Computed values

tetragonal Rh₃In (I4/mmm, No. 139), Tl at the In position, 1 in 8 by HISS -> electronic DOS in a window of about ±0.4 eV centered on the Fermi energy 0.451 states/eV per atom
CrPdAs (Pnma), (001) surface, 15.1 Å film by v2-sregTM -> magnetic moment 1.03 Bohr magnetons per atom
orthorhombic ScHfZr₂ (Pnma, No. 62), (001) surface plane, 19.2 Å film by HSE -> calculated energy gap 0.00 eV
akimotoite (MgSiO3) (R-3), Ag substituting for Si, 1 in 8 by r2SCAN+rVV10 -> total spin moment ms of the cell 1 Bohr magnetons, largest atomic spin magnetic moment 0.386 Bohr magnetons
cubic Rh₂ZnGe (Fm3̄m, No. 225), (110) surface plane, 6.3 Å film by r²SCAN -> E_surf 1.33 J/m^2
orthorhombic Sc₃GeTe₂ (Fddd, No. 70) by GGA-PBEsol -> formation enthalpy -1.15 eV per atom
rock-salt ScSe, Bi at the Sc position, 1 in 16 by r2SCAN-L (remark: doubtful: it includes the strain energy of another functional's geometry) -> substitution energy E_sub 5.31 eV
tetragonal TiWN (I4₁md, No. 109), (110) surface plane, 7.4 Å film by r2SCAN+SOC -> electronic DOS in a window of about ±0.2 eV centered on the Fermi energy 0.705 states/eV per atom
cubic HfCo₅ (F4̄3m, No. 216) by PBEsol+DMFT -> maximum PM-phase persistent d-shell moment 1.464 Bohr magnetons, maximum equal-time d-shell moment 1.803 Bohr magnetons
orthorhombic Si₂CGe (Pmc2₁, No. 26), neutral Si monovacancy (site 3 of 4), 32-atom cell, from the pure elements by r²SCAN -> defect formation enthalpy ΔHf 1.17 eV
tetragonal Ba₂FeBiO₆ (I4/mmm, No. 139) by r2SCAN+rVV10 (remark: not the ground state) -> electronic DOS in a window of about ±0.4 eV centered on the Fermi energy 0.101 states/eV per atom, spin polarisation of the electronic states near the Fermi level 44.57 %, largest atomic spin magnetic moment 2.845 Bohr magnetons
Si, substitutional Ru, 1 in 54 by PBEsol+DMFT -> maximum PM-phase persistent d-shell moment 0.000 Bohr magnetons, maximum equal-time d-shell moment 1.331 Bohr magnetons
monoclinic PdAu₂Al₆ (C2/m, No. 12) by rSCAN -> electronic DOS in a window of about ±0.4 eV centered on the Fermi energy 0.315 states/eV per atom
KHg2AlS4 (I222), (001) surface, 12.7 Å film by HSEsol+SOC -> electron affinity 3.82 eV
Y4ZnAl3 (P4/mmm) by MACE-MPA-0 (machine-learned potential) -> stiffness matrix element C44 53.75 GPa, Poisson's ratio (Voigt–Reuss–Hill average) 0.258
orthorhombic Y₃C (Immm, No. 71) by HSE12s -> calculated energy gap 0.00 eV
triclinic Ag₅In₄ (P1̄, No. 2), neutral antisite Ag on the In sublattice (next to 9 Ag and 3 In), 36-atom cell by r²SCAN -> average nearest-neighbor outward relaxation at the defect site -0.067 Å, largest displacement magnitude among host-lattice atoms 0.310 Å
In6AsSb5 (P-1), S substituting for Sb (site 3 of 3), 1 in 10 by GGA-PBEsol -> substitution energy E_sub -0.94 eV
cubic HfV (Pm3̄m, No. 221) by r²SCAN -> magnetic moment 1.47 Bohr magnetons per atom
tetragonal Sr₂AuAl₇ (P4mm, No. 99), Ga at the Al position (site 1 of 5), 1 in 28 by r2SCAN+rVV10 -> substitution energy E_sub -0.35 eV
monoclinic HfO₂ (C2/m, No. 12) by HSE -> calculated energy gap 6.22 eV; vs lab value: HfO2 (phase not stated): band gap = 5.65 eV (indirect)
monoclinic Pt₂Pd₄In (C2/m, No. 12), (100) surface plane, 8.6 Å film by WC -> electronic DOS in a window of about ±0.2 eV centered on the Fermi energy 1.251 states/eV per atom
tetragonal SrNiGa₃ (I4mm, No. 107), neutral Ga monovacancy (5-fold site), 25-atom cell by r²SCAN -> average nearest-neighbor outward relaxation at the defect site 0.338 Å, largest displacement magnitude among host-lattice atoms 0.338 Å
Ga3Al5N7As (Cm) by rev-vdW-DF2 -> electronic DOS in a window of about ±0.4 eV centered on the Fermi energy 0.032 states/eV per atom
tetragonal La₂PtN₂ (I4/mmm, No. 139), (110) surface plane, 10.5 Å film by r²SCAN -> ionization energy 2.78 eV
triclinic InGa₇As₂Sb₆ (P1, No. 1), neutral Ga monovacancy (site 1 of 7), 32-atom cell, from the pure elements by PET-MAD-S 1.6 (machine-learned potential) -> defect formation enthalpy ΔHf 2.58 eV
tetragonal Ba₂SrIn (P4/mmm, No. 123), Sn at the In position, 10% Sn by r²SCAN -> electronic DOS in a window of about ±0.4 eV centered on the Fermi energy 0.996 states/eV per atom
hexagonal TaFeB (P6̄2m, No. 189), (101̄0) surface plane, 5.1 Å film by HSE -> magnetic moment 0.68 Bohr magnetons per atom
RbKCd2As2 (P-3m1) by r²SCAN -> mean atomic volume 31.0 Å^3/atom
RuPtAl4 (R-3m), Si substituting for Al (4-fold site), 1 in 16 by mBEEF -> substitution energy E_sub 0.43 eV
rhombohedral Cs₂Rb₂HgBi₂ (R3̄m, No. 166) by LDA (remark: doubtful: the gap is so narrow that the bands may be inverted) -> electron band mass 0.22 m_0
LaRhSn2 (Cmcm) by GGA-PBEsol -> formation enthalpy -0.80 eV per atom